Calculated properties

formula	space group	system	functional	remark	result
Ti occupying Si sites at the (113) twin plane in C54 TiSi2	-	2.79 solute atoms per square nanometre, a-axis shortest, c-axis longest	r2SCAN + Landauer transport	this method missed its lab check on pure metals' clean boundaries; may not be converged	ΔγGB (specific resistance change from the clean GB) 0.19 fΩ m²; Sharvin-corrected specific resistance 1.86 fΩ m²; ⟨R⟩, average electron reflection probability 52.8 %; specific Landauer conductance (per unit area) 0.2834 ×10¹⁵ S/m²
3C-CSi	F-43m	Sc atom occupying a C lattice site, 1×10²⁰ cm⁻³ defects in the +3 charge state, Sc displaced on relaxation into an interstitial–vacancy-like pair, without phonon–carrier scattering	HSE06 (partly with r2SCAN force constants) + T-matrix and Boltzmann transport	the same calculation in r2SCAN missed its lab check on dopants that give free carriers; the defect's scattering is probably a little low; from a small supercell, whose images affect the defect strongly; rough, as an atom is too loosely held to be harmonic	κ_lat at 300 K with boundary scattering (L = 20 nm) 26.2 W/(m K); κ_lat at 300 K with boundary scattering (L = 100 nm) 50.3 W/(m K); κ_lat at 300 K with boundary scattering (L = 1000 nm) 77.8 W/(m K)
aqueous process that converts HCl + In(OH)2(OGa(OH)2(H2O))(H2O) to GaCl(OH)2(H2O) + In(OH)3(H2O)	-	in pure water, 1 M undissociated molecules, continuum solvation only	DLPNO-CCSD(T)/CBS//B3LYP-D4 plus ωB97M-V/SMD solvation	checked against only a few measurements	ΔG at 25 °C -32.7 kJ mol⁻¹
Co(ads) on CoSi(100), mixed Co–Si termination	-	surface cell area 1.17 nm²	optB88-vdW//rev-vdW-DF2	not checked against measurements; at best metastable in rev-vdW-DF2; lies above a mixture of thinner and denser layers in rev-vdW-DF2; may be far too high, as forms that rebuild the surface were set aside	mean energy of formation per adsorbate from Co(s) at 15.4 per nm² 0.49 eV
Si2N2O (amorphous)	-	reaction Si-O + HBr → Si-Br + H-O of one molecule with one Si-O bond, single typical site: bond length 1.64 Å, Si under attack with 1 O and 3 N neighbors, departing O with 2 Si neighbors and a bond angle of 126°	transition-state theory on r2SCAN+rVV10	not checked against measurements; a learned potential made the glass; may be several orders of magnitude too high; the highest of 2 saddles; rough, as the saddle's unstable mode wasn't resolved; no tunnelling or back reaction	log10(k/s⁻¹) at 25 °C, with the molecule already next to the bond -38.5; log10 of the reaction rate per bond in s⁻¹ at 25 °C, in equilibrium with the gas at 1 bar -51.2
a-Ga-Zn-O (cation ratio Ga:Zn = 1:1)	-	O atom (neighbours Ga at 1.86 Å (which has 5 O), Zn at 1.93 Å (4 O), Zn at 1.95 Å (5 O); 3.22 Å from the defect) at an O vacancy (charge +2; the missing O was bonded to 1 Ga and 3 Zn; nearest metals Ga at 2.5 Å, Zn at 2.6 Å, Zn at 2.7 Å, Zn at 2.8 Å and Ga at 3.6 Å)	LAK ΔSCF on r2SCAN geometries	not checked against measurements; a learned potential made the glass; includes a lasting rearrangement of the glass; without the cell's charged background, about 0.2 eV higher per unit of positive charge	EB(O 1s) − ⟨EB(O 1s, defect-free film)⟩ -1.04 eV
CH2CO(ads) → CH2C(ads) + O(ads) on the Ir(211) surface	-	-	harmonic transition-state theory on optB88-vdW//rev-vdW-DF2	the same calculation in rev-vdW-DF2 missed its lab check on barriers	decadic logarithm of the forward rate coefficient in s⁻¹ at 200 °C 4.8; decadic logarithm of the forward rate coefficient in s⁻¹ at 300 °C 5.9; decadic logarithm of the forward rate coefficient in s⁻¹ at 400 °C 6.7; log10 of the reverse reaction rate per site in s⁻¹ at unit coverages and 300 °C 3.0; log10 of the reactive sticking coefficient at 300 °C 0.0
inward diffusive transport of Si at the mixed Al–Sc termination of Al3Sc(111)	-	silicon coverage 1.1 nm⁻², from the most favorable site on the surface to the most favorable one at most 2.15 Å beneath it	BEEF-vdW on rescaled rev-vdW-DF2 geometries	not checked against measurements; the saddle leads to a state with a displaced host atom	overall electronic energy barrier (w/o ZPVE) 1.01 eV
N_O in a-InGaZnO4 (cooling rate 3 K/ps)	-	O site, original bond lengths 1.97 Å (Zn) and 2.10, 2.27, 2.45 Å (In)	HSE06	a learned potential made the glass; not checked against measurements, and a related check on crystals missed; one site in one model	energy change on filling the oxygen vacancy from ½N2 (charge 0 before and -1 after, Fermi level at the conduction band edge, negative if favourable) 0.52 eV; energy change on filling the oxygen vacancy from ½N2 (charge +2 before and -1 after, Fermi level at the conduction band edge, negative if favourable) 0.57 eV
SiMe3Cl adsorbed on hydroxylated rutile SnO2(110), with 4.7 terminal OH and 4.7 bridging OH per nm²	-	coverage 0.78 per nm², intact	RPBE-D3//r2SCAN+rVV10	not checked against measurements; depends on the slab's thickness	adsorption energy E_ads (negative = exothermic) -0.43 eV
amorphous SiO2 surface with Si-CH3 species at an areal density of 4.1 nm⁻²	-	surface O atom (bonded to Si, and to Hf of the adsorbate; 0.7 Å below the adsorbate-free surface's top heavy atom) beside reacted HfI4 (split into HfI3 (on O) and I (on Si)), adsorption density 0.69 nm⁻²	r2SCAN on r2SCAN+rVV10 geometries	one small patch, and a learned potential made the glass; other products may be lower	Bader charge on O in the ground state -1.40 e; q_Bader(O) with the core hole (hole charge included) -0.82 e
the gas-phase dissociative electron attachment e⁻ + P(vinyl)2 → P(vinyl)⁻ (rearranged) + C2H3	-	-	B2GP-PLYP-D3(BJ)//ωB97X-D3(BJ)	not checked against measurements	thermodynamic threshold energy at 0 K 2.41 eV
gaseous CoBr(CO)2⁻	-	doublet, anion of: bromodicarbonylcobalt	ωB97X-D3(BJ)	-	d(Co–Br) 2.351 Å; Co–C interatomic distance (central atom to ligand) 1.763 Å; Br-Co-C bond angle (min.) 131 °; widest angle at cobalt between Co–Br and Co–C bonds 132 °; carbon–cobalt–carbon angle 97 °
the aqueous cleavage of the Si-O bond of Si(OSiH3)2(CH3)-OSiH3 (a cluster model of a low-k organosilicate) by water	-	3 further explicit waters, in pure water, associative path	ωB97M-V/SMD//B3LYP-D4	this method missed its lab check	Gibbs free energy of association of the separated reactants into the reactant complex at 25 °C 25.8 kJ mol⁻¹; G(TS1) − ΣG(isolated reactants) at 25 °C (Si–O bond formation and 2 H transfers) 113.4 kJ mol⁻¹; ΔG(INT1, adduct) at 25 °C relative to separated reactants 106.8 kJ mol⁻¹; Gibbs free energy change from the separated reactants to the second intermediate, an adduct, at 25 °C 98.1 kJ mol⁻¹; ΔG‡(TS3) relative to separated reactants (Si–O scission + 3 H transfers, 25 °C) 109.8 kJ mol⁻¹; Gibbs free energy change from the separated reactants to the product complex at 25 °C 30.2 kJ mol⁻¹
wurtzite GaN	-	N monovacancy, charge 0, spin 1/2, about Cs symmetry, nucleus: Ga with 3 N at 1.95 to 2.00 Å, 3.16 Å from the atom with the most spin, mean of 2 alike	HSE06	-	nuclear quadrupole coupling constant (NQCC) of gallium-69 25.1 MHz; η_EFG 0.41; site spin magnetisation (Voronoi-cell integration) 0.146 electrons; s-projected spin magnetization within the atom's PAW sphere 0.036 electrons; atomic p spin population ρp (PAW sphere) 0.043 electrons; d contribution to the site's PAW-sphere spin magnetisation 0.009 electrons
the gas-phase dissociation Ni(CO)3(thf) → Ni(CO)3 + THF	-	thf: tetrahydrofuran	ωB97M-V//ωB97X-D3(BJ)	not checked against measurements	bond strength (BDE, 0 K) 0.37 eV